DFT results

Q: What does PBEsol give for ordered CdS0.5Te0.25Se0.25 in #115?
A: The formation energy from the elements is -0.52 eV atom⁻¹.

Task: estimate the PBEsol result for ordered NiGe0.25Si0.75 in #146 (under biaxial strain of -1% in the (0001) plane).
Answer: density of states within about 0.2 eV of the Fermi energy 0.343 states/eV per atom, E(ε) − E(0) 1.987 meV per atom and ⟨σ∥⟩ (tension positive) -2.736 GPa